With DFT-r2SCAN, we obtain for an As vacancy near the interface of Al2O3 on In-terminated InAs(001) (8.2 Å into the InAs from interface 2, the lower cation-terminated (001) face of InAs against Al2O3, at a site bonded to 4 In) (remark: one site in one model; one charge is only metastable; includes a wider rearrangement of the stack; a charge may be bound only by the small cell; the same calculation in HSE06 missed its lab check) an E(-2/-3) − E<sub>V</sub>, with E<sub>V</sub> of InAs of 0.91 eV.